{"compound": "amorphous SiO2 with a surface OH density of 4.1 nm⁻²", "system": "band of the bend of OH bonded to Si (the 2nd highest in wavenumber of 3 such; 2 modes per cell) at the reacting site before the step O-H* + O-MoOCl3* → (O)2MoOCl2* + HCl (earlier: MoOCl4 binds at O-H and loses Cl as HCl), lateral cell size 1.5 nm²", "method": "r2SCAN+rVV10", "remark": "one small patch, and a learned potential made the glass", "share of the assigned vibration in the band [%]": 64}